DFT results

crystal & symmetry & system & theory & result \\
\hline
(103) Mg$_{4}$Ag$_{3}$ surface & I4/mmm & Ag termination above Mg, Mg, Ag and Mg & DFT-r2SCAN & mean tensile surface stress (τ$_{11}$ + τ$_{22}$)/2 1.2 N/m \\
RbCdCl$_{3}$ & Pnma & oxygen-for-chlorine substitution, Wyckoff 4c, x = 0.47, y = 0.25, z = 0.1 & DFT-HSE06 & donor level (+/0) above E$_{v}$ 1.38 eV; donor ionization energy (+/0) 3.74 eV; acceptor ionization energy (0/-) 2.21 eV; acceptor level (0/-) below E$_{c}$ 2.91 eV \\